DFT results

[HSE06] Sn on B's site beside O on N's site in free-standing monolayer h-BN: most stable charge with Fermi level in mid gap = 0.00 e, highest stable charge = 0.00 e, lowest stable charge = -1 e